{"formula": "Sr2RuSnO6", "sg": "Fm-3m", "xc": "MACE-MPA-0 (machine-learned potential)", "longitudinal sound velocity vl (polycrystalline) [km s⁻¹]": 6.241, "transverse wave speed cT in a polycrystalline solid [km s⁻¹]": 3.382, "Debye temperature from elastic constants [K]": 473.7}
{"formula": "LiIn3", "sg": "Pm-3m", "xc": "PW91", "longitudinal sound velocity vl (polycrystalline) [km s⁻¹]": 2.656, "transverse wave speed cT in a polycrystalline solid [km s⁻¹]": 1.212, "Debye temperature from elastic constants [K]": 140.5}